HgGaAsS (R3m)
functional: PET-MAD-S 1.6 (machine-learned potential)
elastic stiffness constant C44: 27.50 GPa
Poisson's ratio from the Hill-averaged bulk and shear moduli: 0.289
speed of sound (longitudinal, polycrystalline): 3.898 km s⁻¹
transverse sound velocity v_t of the polycrystalline aggregate: 2.124 km s⁻¹
Debye characteristic temperature from elastic data: 243.5 K

Ag₂Ga₂GeO₆ (C2/m), at 3 GPa
functional: PET-OMAD-S (machine-learned potential)
remark: without LO-TO splitting
highest-frequency Γ mode without LO–TO splitting: 659 cm⁻¹